compound & symmetry & system & method & remark & result & experiment \\
\hline
CdAl$_{4}$P$_{4}$Te & R3m & - & PET-OMAD-S (machine-learned potential) & - & lowest q = 0 optical phonon frequency ν$_{opt}$ (minus sign if imaginary) 31.89 1/cm & - \\
ordered Mg$_{0.5}$Cd$_{0.25}$Zn$_{0.25}$O & P-4m2 & +1% uniaxial strain along [001] & DFT-r2SCAN & - & static k value 7.5 & - \\
Ti6ZnAs2 & P-62m & - & DFT-HSE06 & - & lowest q = 0 optical phonon frequency ν$_{opt}$ (minus sign if imaginary) 126.7 1/cm & - \\
Ca$_{2}$YS$_{3}$ & P-3m1 & +3% uniaxial strain along [0001] & PET-OMat-S (machine-learned potential) & without LO-TO splitting & highest phonon wavenumber at q = 0 (without LO–TO splitting) 288 1/cm & - \\
La$_{2}$Au & P-3m1 & on the lattice of La2Ir & SCAN & doubtful & mean carrier speed at the Fermi energy 2.188 10⁵ m/s & - \\
Tl$_{2}$LiIrCl$_{6}$ & I4/m & - & HSE12s & without LO-TO splitting & highest phonon wavenumber at q = 0 (without LO–TO splitting) 337 1/cm & - \\
Y2Fe2CSi2 & C2/m & at 6 GPa & PET-OMat-S (machine-learned potential) & - & volume per atom 14.7 A^3/atom & - \\
Na$_{4}$H$_{2}$O$_{2}$BrCl & Pm & - & DFT-r2SCAN & - & lowest q = 0 optical phonon frequency ν$_{opt}$ (minus sign if imaginary) 64.83 1/cm & - \\
NbMoRhAl$_{5}$ & Pmm2 & - & DFT-PBEsol & - & bulk elastic modulus 154 GPa & - \\
Mo2AlRh & P4/mmm & - & DFT-PBEsol & - & theoretical energy gap 0.00 eV & - \\
NaLaVO$_{4}$ & P4/nmm & -2.25% uniaxial strain along [001] & DFT-PBEsol & not the ground state & theoretical energy gap 0.00 eV & - \\
tetragonal InAgCl₄ & I-4, no. 82 & 3 GPa & HISS+SOC & - & lowest q = 0 optical phonon frequency ν$_{opt}$ (minus sign if imaginary) 33.33 1/cm & - \\
CsClF$_{2}$ & R-3m & - & DFT-HSE06 & - & theoretical lowest direct band-gap energy E$_{dir}$ 5.686 eV & - \\
BaInAs & P3m1 & - & AK13 & - & m$_{e}$* 0.39 m_0 & - \\
MgNiCuZn & F-43m & at 2.5 GPa & DFT (LDA) & - & theoretical energy gap 0.00 eV & - \\
ordered Ba$_{0.5}$Sr$_{0.5}$Te & R3m & - & DFT-PBEsol & - & θ$_{D}$ from elastic constants 180.9 K & - \\
Sc3Bi2Se & Immm & - & DFT-PBEsol & - & volume per atom 24.0 A^3/atom & - \\
MgCdZnSe$_{3}$ & Imm2 & - & DFT-r2SCAN & - & lowest q = 0 optical phonon frequency ν$_{opt}$ (minus sign if imaginary) 47.48 1/cm; orientation-averaged phonon thermal conductivity at 300 K 7.125 W/mK; Tr(κ$_{L}$)/3 at 300 K with zero isotopic mass variance 7.372 W/mK & - \\
GePbSi$_{2}$C$_{3}$Sn & Cm & - & PET-OMat-S (machine-learned potential) & - & arithmetic mean of the Voigt and Reuss shear moduli 56.13 GPa; Young's modulus (Voigt–Reuss–Hill average) 143.7 GPa; maximum phonon frequency at Γ (simulation cell) 711.0 1/cm; energy relative to the composition-weighted average of GeSi$_{3}$C$_{3}$Sn and GePb$_{3}$C$_{3}$Sn in their Cm forms 65.74 meV/atom; ν$_{VRH}$ 0.280; speed of sound (longitudinal, polycrystalline) 5.404 km/s & - \\
ordered Sc$_{0.5}$Al$_{0.25}$Ga$_{0.25}$N & C2/m & - & PET-OMat-S (machine-learned potential) & without LO-TO splitting & highest phonon wavenumber at q = 0 (without LO–TO splitting) 642 1/cm & - \\
CrRh$_{2}$ & P6$_{3}$/mmc & -1% biaxial strain in the (11-20) plane & DFT (LDA) & - & volume per atom 12.4 A^3/atom & - \\
InAl$_{4}$N$_{3}$As$_{2}$ & I-4m2 & - & DFT (LDA) & - & θ$_{D}$ from elastic constants 414.0 K & - \\
PdPbBr6 & R-3m & - & DFT (LDA) & - & theoretical energy gap 0.18 eV & - \\
Lu4N2S2Se & C2/m & - & r²SCAN+SOC & doubtful: it includes the strain energy of another functional's geometry & formation enthalpy -2.14 eV per atom & - \\
Ti2HfNbRu4 & P4/mmm & - & DFT-r2SCAN & - & formation enthalpy -0.69 eV per atom & - \\
Mg$_{2}$Y$_{3}$Zn & P-3m1 & - & DFT-r2SCAN & - & electronic DOS in a window of about ±0.2 eV centered on the Fermi energy 1.031 states/eV per atom; direction-averaged Drude plasma frequency 3.579 eV; basal-plane Drude plasma energy ħω_p 3.631 eV; intraband plasma energy for polarisation parallel to the c axis 3.473 eV; direction-averaged ρλ 13.95 10⁻¹⁶ Ω m²; basal-plane ρλ 14.06 10⁻¹⁶ Ω m² & - \\
B8 barium monoxide & - & +1.2% uniaxial strain along [1-100] & B3LYP & - & theoretical energy gap 4.19 eV & unstrained BaO (NaCl structure, Fm-3m): band gap 3.98 eV (2 K, direct, at X) \\
half-Heusler ErPtBi & - & - & WC & - & electronic DOS in a window of about ±0.2 eV centered on the Fermi energy 6.061 states/eV per atom; mean carrier speed at the Fermi energy 0.379 10⁵ m/s; near-E$_{F}$ spin polarization -94.40 %; largest local magnetic moment (spin contribution) 2.568 μ_B & - \\
cadmium diarsenide & I4$_{1}$22 & - & DFT-PBEsol & - & theoretical energy gap 0.23 eV & band gap 1.0 eV (tetragonal) \\
Ag2AuIn & P4/mmm & - & DFT-r2SCAN & - & ρ$_{calc}$ 11.91 g/cm3; mean NN distance 2.896 Å; average distance d$_{avg}$ from Ag to the 12 nearest atoms 2.965 Å; average distance d$_{avg}$ from Au to the 12 nearest atoms 2.965 Å & - \\
Ba$_{2}$CaCdC$_{4}$O$_{12}$ & Pm & - & DFT-r2SCAN & - & formation enthalpy -2.22 eV per atom & - \\
hafnium triselenide & P2$_{1}$/m & -1.5% biaxial strain in the (001) plane, other dimensions held & r²SCAN+D3(BJ) & - & lowest q = 0 optical phonon frequency ν$_{opt}$ (minus sign if imaginary) 49.33 1/cm & - \\